{"compound": "Hf2TiCN2", "space_group": "P3m1", "system": "(11-20) surface, 6.3 Å film", "method": "DFT (PBEsol)", "work function Φ [eV]": 3.46}
{"compound": "Mg2Zn3O5", "space_group": "R3m, No. 160", "method": "PBEsol+D3(BJ)", "remark": "doubtful: it includes the strain energy of another functional's geometry", "formation enthalpy [eV per atom]": -2.00}
{"compound": "ST12 Ge", "system": "(001) slab, 5.3 Å slab, dangling bonds saturated with H", "method": "DFT (PBE)", "surface energy γ relative to the bulk crystal and gas-phase H2 [J m⁻²]": 0.458}
{"compound": "In2SeS", "space_group": "R3m, No. 160", "method": "DFT-LDA", "calculated band-gap energy [eV]": 0.28}
{"compound": "NaYBi", "space_group": "I4/mmm, No. 139", "method": "DFT (PBE)", "remark": "without LO-TO splitting", "highest optical phonon frequency at Γ [cm⁻¹]": 185}
{"compound": "Rh2Co3CuNi2", "space_group": "Fmm2, No. 42", "method": "DFT (PBE)", "density of states within about 0.4 eV of the Fermi energy [states/eV per atom]": 1.232, "spin polarization around the Fermi energy [%]": -49.73, "maximum local spin moment [μ_B]": 1.890, "RhCo2Ni–RhCu2Ni mixing energy (Pmm2 endmembers as reference) [meV per atom]": 43.45}
{"compound": "NbWMoSi6", "space_group": "Fmm2, No. 42", "system": "(100) slab, 9.1 Å slab", "method": "DFT (PBEsol)", "density of states within about 0.2 eV of the Fermi energy [states/eV per atom]": 0.576}
{"compound": "NbMoS2Se2", "space_group": "P3m1, No. 156", "system": "neutral Se vacancy (V_Se) (next to 3 Nb), pure-element reservoirs, 24-atom supercell", "method": "PET-OMat-S (machine-learned potential)", "remark": "doubtful: it includes the strain energy of another functional's geometry", "defect formation enthalpy ΔH_f [eV]": 2.11}